Calculated properties

Formula  Symmetry  System  Theory  Remark  Result
zirconium disilicide  Cmcm  V$_\text{Si}$ center  RPBE + transition-state theory with r2SCAN vibrations  the same calculation in r2SCAN missed its lab check on diffusion in compounds  base-10 logarithm of the a-axis defect diffusivity in cm²/s at 300 °C -11.6
gas-phase reaction GeCl3(OEt) → GeCl2(OEt) + Cl  -  -  ωB97M(2)//PBE0-D3(BJ)  -  bond dissociation enthalpy at 298 K 384.6 kJ mol⁻¹
BaOs$_4$Sb$_{12}$  Im$\bar{3}$  geometry optimized at the r²SCAN level  r2SCAN meta-GGA  -  ρ₀λ figure of merit in the constant-mean-free-path approximation 33.7 ×10⁻¹⁶ Ω m²
isolated Se⁰–Zr⁰ atom pair  -  unrestricted formalism, lowest electronic state obtained  scalar-relativistic ωB97M-V  unlike r2SCAN's  N$_α$ − N$_β$ at R = 1.2 Å 2; N$_α$ − N$_β$ at R = 1.4 Å 2; N$_α$ − N$_β$ at R = 1.5 Å 0.00; N$_α$ − N$_β$ at R = 1.6 Å 0.00; N$_α$ − N$_β$ at R = 1.8 Å 0.00; N$_α$ − N$_β$ at R = 2 Å 0.00
amorphous SiOₓ with x = 1.5 (modelled as Si44O66)  -  reaction Si-Si + HF → Si-F + H-Si of one molecule with one Si-Si bond, mean over 3 typical bonds  rev-vdW-DF2 on r2SCAN+rVV10 geometries  the same calculation in r2SCAN+rVV10 missed its lab check on reaction energies; the glass is a bond-switching model  E(product) − E(empty glass) − E(free molecule) -0.56 eV
shorted FeCAP made of (001)-oriented Pca21 Hf$_{0.5}$Zr$_{0.5}$O$_2$ and (111)-oriented, hafnium-terminated HfN electrodes  -  8 cation monolayers, chemically ordered, rocksalt HfN epitaxially strained to the ferroelectric, atomically sharp interfaces, monodomain, P referenced to the Fm-3m fluorite phase  r2SCAN+rVV10  this method missed its lab check; the electrode is strained by up to 5.3%; includes any change in the interface's bonding  electron barrier with polarization pointing away from the electrode minus that with it pointing toward the electrode 0.34 eV; thick-film-scaled ΔΦ$_B$ for electrons (P away from electrode − P toward electrode) 0.38 eV; λ$_{eff}$ of the electrode/film interface 0.030 Å
S substituting for Si at the coincidence interface of Si-terminated CoSi2(111) with Ti(0001)  -  one solute atom per 0.86 nm², matched at 7:12 surface cells, rotated by 10.9°, Ti strained by -2.2% and -2.2%  RPBE  the same calculation in r2SCAN missed its lab check; an idealized interface, with no sites tried inside the Ti; the partner has distorted; the fracture surfaces are metastable; the interface was relaxed in a higher electronic state; the conductor would break within itself first  change in Griffith work of interfacial separation per solute atom (Rice-Wang, negative if embrittling), solute on the CoSi$_2$ fracture surface -0.25 eV
dissociation of adsorbed COH to adsorbed OH and C on the Si termination of PtSi(011) (cell with b < a < c)  -  -  harmonic transition-state theory on rev-vdW-DF2  this method missed its lab check on barriers; the surface itself rearranges  log₁₀ of the forward rate constant k$_f$ (s⁻¹) at 200 °C -2.3; log₁₀ of the forward rate constant k$_f$ (s⁻¹) at 300 °C 0.3; log₁₀ of the forward rate constant k$_f$ (s⁻¹) at 400 °C 2.2
wolfram  Im$\bar{3}$m  free-standing (110) slab, 1.79 nm thick,, 8 monolayers  PBEsol + non-self-consistent spin-orbit coupling on rescaled r2SCAN geometries  -  density of states at the Fermi level 0.580 states/(eV atom)
amorphous SiO$_2$ surface with an OH density of 4.1 nm⁻²  -  reaction O-H* + Ru(C6H6)(chd) → O-Ru(C6H6)(chd·H)* (Ru(C6H6)(chd) = (benzene)(1,3-cyclohexadiene)ruthenium) at a full inhibitor layer of (dimethylamino)trimethylsilane (bound by SiMe3(NMe2) + H* → SiC3H9* + C2H7N; 2.8 per nm²), less one molecule per cell,, supercell area of 1.45 nm²  HSE06-D3(BJ)//r2SCAN+rVV10  not checked against measurements; an unconfirmed saddle; one patch of a glass that a learned potential made; the slab has a lower form  E$_{TS}$ relative to the separated reactants 0.81 eV; activation barrier from the adsorbed state 1.55 eV; inhibitor-induced shift in transition-state energy (inhibited minus uninhibited surface, each at its best site) 1.14 eV
the aqueous cleavage of the Si-N bond of Si(NHSiH3)3-NH2 (a cluster model of silicon nitride) by water (helped by HF)  -  3 further explicit waters, etchant at 1 mol/L, associative path  ωB97M-V/C-PCM//B3LYP-D4  this method missed its lab check  complexation free energy at 25 °C (reactant complex minus separated reactants) 8.6 kJ mol⁻¹; first transition-state free energy with respect to infinitely separated reactants (silicon–oxygen bond formation and hydrogen transfer, 25 °C) 45.8 kJ mol⁻¹; relative Gibbs energy of the intermediate adduct (25 °C, separated reactants taken as zero) 15.7 kJ mol⁻¹; ΔG(separated reactants → product complex) at 25 °C -51.3 kJ mol⁻¹
fluorinated silica glass (SiOF) at 7 at.% F (simulated as Si$_{36}$F$_8$O$_{68}$)  -  one H2 molecule  PBE0-D3(BJ) on r2SCAN+rVV10 geometries  not checked against measurements; the glass is a bond-switching model  permeation energy barrier ΔE$_{perm}$ (top of the easiest pathway through the glass, with the free gas as zero), median value for 5 cells 0.19 eV; median migration energy E$_m$ of 5 model cells (deepest site to the peak of the lowest-barrier path across the glass) 0.33 eV
Al substituting for Si at the Σ5 (310)[001] symmetric tilt grain boundary in fluorite NiSi2  -  one solute atom per 0.92 nm²  RPBE  not checked against measurements  solute segregation energy to the energetically preferred site from a substitutional site in bulk NiSi$_2$ (negative if bound) 0.00 eV
amorphous InGaZnO4 (cooled at 270 K/ps)  -  O atom (bonded to 3 In; 2.96 Å from the defect) at interstitial H (charge -1; as a hydroxyl; nearest metals In at 2.6 Å, In at 2.7 Å, Ga at 2.8 Å, In at 2.8 Å and In at 3.0 Å)  HSE06 on r2SCAN geometries  such values missed their lab check; a learned potential made the glass; metals trap two of the electrons, and in HSE06 such forms are almost never as stable as charge +1; includes a lasting rearrangement of the glass  NQCC C_Q for ¹⁷O 5.61 MHz
thermal ALD of Ru on Ru(10-15) from Ru(acac)2(CO)2, then HCOOH  -  doses: 10 Pa for 2 s then 100 Pa for 10 s, with 5 s purges, acac: acetylacetonate  a mean-field microkinetic model on r2SCAN+rVV10//rev-vdW-DF2 (worse than guessing on published processes)  this model missed its lab check; every site acts as a step edge in the model; the precursor already loosens a ligand as it lands; the model has no sink for the precursor's carbon, so any that stays limits growth  ALD window start temperature (temperature scan 50 to 400 °C) 225 °C
amorphous HfO$_2$ surface with an OH density of 6.7 nm⁻²  -  HfCl4 adsorbed on a full inhibitor layer of 3-hexyne (bound by hexyne + H* → C6H11*; 2.5 per nm²), supercell area 1.19 nm², p$_{gas}$ = 10 Pa  transition-state theory on optB88-vdW//r2SCAN+rVV10  not checked against measurements; one patch of a glass that a learned potential made; with estimated vibrations  log10 of the equilibrium fractional coverage by the intact molecule at 250 °C, ignoring reactions -0.4
amorphous In-Ga oxide (In:Ga = 3:1)  -  O atom (neighbours Ga at 1.92 Å (which has 5 O), In at 2.08 Å (5 O), In at 2.11 Å (5 O)), defect-free, quenched sample 1, 1 eV broadening, energy scale calibrated to ZnO's measured peak  LAK with a full core hole on r2SCAN geometries  not checked against measurements; a learned potential made the glass  σ$_{peak}$ (O K-edge absorption, 1st of 4 peaks) 0.89 Mb; O K-edge absorption cross section at the 2nd of 4 peaks 0.68 Mb; peak absorption cross section σ$_{peak}$ at the oxygen K edge (3rd peak out of 4) 0.87 Mb; O K-edge NEXAFS peak height (absolute cross section, 4th of 4 peaks) 0.55 Mb
H_i in an m-HfO$_2$(001) stack with TaN(001) electrodes on both sides  -  sheet concentration of 7.5×10¹³ cm⁻² in monoclinic-phase HfO$_2$, located 8.6 Å from the electrode's outer atomic plane at interface 1  HSE06 hybrid DFT  one site in one model; only one void was searched; not checked against measurements  E^f at E$_F$ of the metal electrode, vs. H$_2$ molecules 0.19 eV
exit-channel complex of the gas-phase WCl$_6$ + CH$_3$ → WCl$_5$ + CH$_3$Cl abstraction  -  doublet spin state  r2SCAN-D4//ωB97X-D3(BJ)  not checked against measurements; strong spin-orbit coupling is left out  H − H(separated reactants) at 298 K -116.4 kJ mol⁻¹
elemental silicon  -  nearest-neighbor Zn$_\text{Si}$–F$_\text{i}$ pair, charge 0, spin 1/2, about Cs symmetry, nucleus: Si with 4 Si at 2.35 to 2.36 Å, 5.77 Å from the atom with the most spin  PBEsol on HSE06 geometries  the isotropic part lacks core polarization  A$_{iso}$(²⁹Si) -9.06 MHz; anisotropic ²⁹Si hyperfine constant b (A∥ = a + 2b) -1.49 MHz
amorphous In$_2$O$_3$ (a-In$_2$O$_3$)  -  O atom (neighbours In at 2.08 Å (which has 4 O), In at 2.16 Å (4 O), In at 2.31 Å (7 O), In at 2.34 Å (5 O); 2.4 Å from the defect) at an O vacancy (charge +1; the missing O was bonded to 3 In; nearest metals In at 2.0 Å, In at 2.1 Å, In at 2.5 Å, In at 3.4 Å and In at 3.7 Å)  HSE06 on r2SCAN geometries  a learned potential made the glass; this form is never the stable one in HSE06  site-projected s spin magnetisation (PAW sphere) 0.005 electrons; n$_p$↑ − n$_p$↓ within the atomic PAW sphere 0.058 electrons
amorphous multicomponent oxide with In, Ga and Zn cations in a mole ratio of 2:2:1  -  O atom (bonded to 3 In and 1 Ga; to 3 In without the defect; 3.23 Å from the defect) at interstitial H (charge +1; as a hydroxyl; nearest metals Ga at 2.4 Å, In at 2.6 Å, In at 2.7 Å, In at 3.0 Å and Ga at 3.3 Å)  r2SCAN meta-GGA  such values missed their lab check; a learned potential made the glass; includes a lasting rearrangement of the glass  NQCC C_Q for ¹⁷O -2.85 MHz; EFG tensor asymmetry 0.85
Rh(EtCp)(cod) adsorbed on Rh(211)  -  cod: 1,5-cyclooctadiene  detailed balance with unit sticking on rev-vdW-DF2  this method missed its lab check on binding energies; some starts fell apart, so it may be short-lived  log10 k$_{des}$ (s⁻¹) at 200 °C -16.5; log10 k$_{des}$ (s⁻¹) at 300 °C -10.3; log10 k$_{des}$ (s⁻¹) at 400 °C -6.0
single Co atom on freestanding pristine monolayer 1H-MoSe$_2$  -  -  rev-vdW-DF2 on r2SCAN+rVV10 geometries  not checked against measurements  barrier to cross the sheet from its landing position 0.85 eV